Simulation summary

1. niobium disilicide (space group P6₂22), unsupported (0001) film with a thickness of 1.76 nm, made, 8-atomic-layer film with current flowing along [10-10] at 300 K: PBEsol on rescaled r2SCAN geometries (remark: not checked against measurements) ballistic conductance per width 9.23 G₀/nm, ballistic conductance per cross-sectional area 0.409 ×10¹⁵ S/m², ratio to the bulk's ballistic conductance per area 1.17, ratio to the bulk's conductivity (at the same constant relaxation time) 0.836
2. In-Ga-Zn oxide (amorphous, 1:4:1 metal atomic ratio), O atom (bonded to 1 In and 2 Ga; 2.60 Å from the defect) at interstitial H (charge -1; as H on metal; nearest metals In at 1.9 Å, Ga at 1.9 Å, Zn at 2.6 Å, Ga at 2.8 Å and Zn at 3.1 Å): LAK on r2SCAN geometries (remark: such values missed their lab check; a learned potential made the glass; usually not the lowest form at this charge; includes a lasting rearrangement of the glass) quadrupole coupling C_Q of ¹⁷O 4.50 MHz
3. NO adsorption on NH₂- and H-covered Si(100)-2×1, one NH₂ and one H per dimer, all NH₂ on the same side of the row, adsorbed as the whole molecule, 0.85 per square nanometre: rev-vdW-DF2//r2SCAN+rVV10 (remark: not checked against measurements; at best metastable, as a reacted form is lower in r2SCAN+rVV10) adsorption energy (negative if bound) -0.24 eV
4. pristine InP(110), C atom (bonded to H, 2 C and Hf; one of 5 alike) of intact adsorbed HfCp(NMe2)3, areal coverage of 0.68 per square nanometer: HSE06 ΔSCF on r2SCAN+rVV10 geometries (remark: its lab check passed, but had no case like this) core-level C 1s binding energy (from the vacuum level of the adsorbate-free surface, calibrated to one measured line) 290.18 eV